Calculated properties

2H-WSe$_2$, complex formed by O replacing Se and a vacancy on the Se sublattice (O$_{\mathrm{Se}}$–V$_{\mathrm{Se}}$) by HSE06 hybrid DFT (remark: shallow levels aren't counted) => highest stable charge 0 e, lowest stable charge -1 e
anatase TiO$_2$ (space group #141), complex formed by Nb replacing Ti and Y replacing Ti (Nb$_{\mathrm{Ti}}$–Y$_{\mathrm{Ti}}$) by HSE06 hybrid DFT (remark: the host may rearrange around Nb_Ti–Y_Ti(+2); shallow levels aren't counted) => highest stable charge 2 e
GaAs, complex formed by an As-on-Ga antisite and O replacing As (As$_{\mathrm{Ga}}$–O$_{\mathrm{As}}$) by HSE06 hybrid DFT (remark: shallow levels aren't counted) => highest stable charge 1 e, lowest stable charge -1 e
monoclinic ZrO$_2$ (space group #14), complex formed by C replacing O and Ti replacing Zr (C$_{\mathrm{O}}$–Ti$_{\mathrm{Zr}}$) by HSE06 hybrid DFT (remark: the host may rearrange around C_O–Ti_Zr(+6); C_O–Ti_Zr(+6) may not be converged; shallow levels aren't counted) => highest stable charge 6 e
Ge, interstitial H atom (H$_{\mathrm{i}}$) by HSE06 hybrid DFT (remark: shallow levels aren't counted) => highest stable charge 1 e, lowest stable charge -1 e
monoclinic HfO2 (space group P21/c), Al on Hf's site next to Al on Hf's site by HSE06 hybrid DFT (remark: the host may rearrange around Al_Hf–Al_Hf(+2); a lower state of Al_Hf–Al_Hf(+2) may be missing; shallow levels aren't counted) => highest stable charge 2 e
4H-SiC (space group #186), complex formed by Ti replacing Si and an interstitial F atom (Ti$_{\mathrm{Si}}$–F$_{\mathrm{i}}$) by HSE06 hybrid DFT (remark: shallow levels aren't counted) => highest stable charge 1 e, lowest stable charge -1 e
alpha-quartz SiO2 (space group P3221), Al on Si's site next to interstitial Na by HSE06 hybrid DFT (remark: shallow levels aren't counted) => highest stable charge 1 e
Si, complex formed by a P substitutional and an interstitial C atom (P$_{\mathrm{Si}}$–C$_{\mathrm{i}}$) by HSE06 hybrid DFT (remark: shallow levels aren't counted) => highest stable charge 1 e, lowest stable charge -1 e
beta-Ga$_2$O$_3$ (space group #12), complex formed by Mg replacing Ga and Zn replacing Ga (Mg$_{\mathrm{Ga}}$–Zn$_{\mathrm{Ga}}$) by HSE06 hybrid DFT (remark: the host may rearrange around Mg_Ga–Zn_Ga(+1); shallow levels aren't counted) => highest stable charge 1 e
h-BN (space group #194), complex formed by Be replacing B and a vacancy on the N sublattice (Be$_{\mathrm{B}}$–V$_{\mathrm{N}}$) by HSE06 hybrid DFT (remark: shallow levels aren't counted) => highest stable charge 2 e, lowest stable charge -2 e
ordered Hf$_{0.5}$Zr$_{0.5}$O$_2$ (space group #7), complex formed by F replacing O and Ga replacing Hf (F$_{\mathrm{O}}$–Ga$_{\mathrm{Hf}}$), an ordered alloy by HSE06 hybrid DFT (remark: shallow levels aren't counted) => highest stable charge 1 e
cuprite (Cu$_2$O), complex formed by N replacing O and a vacancy on the O sublattice (N$_{\mathrm{O}}$–V$_{\mathrm{O}}$) by HSE06 hybrid DFT (remark: shallow levels aren't counted) => highest stable charge 0 e, lowest stable charge -1 e
cubic diamond (C), complex formed by an Al substitutional and an interstitial H atom (Al$_{\mathrm{C}}$–H$_{\mathrm{i}}$) by HSE06 hybrid DFT (remark: shallow levels aren't counted) => highest stable charge 0 e, lowest stable charge -2 e
beta-Si3N4 (space group P63/m), O on N's site next to Si on N's site by HSE06 hybrid DFT (remark: shallow levels aren't counted) => highest stable charge 2 e
bixbyite In2O3 (space group Ia-3), interstitial F next to interstitial F by HSE06 hybrid DFT (remark: F_i–F_i(+1) can rearrange into a lower defect; F_i–F_i can rearrange into a lower defect; shallow levels aren't counted) => highest stable charge 1 e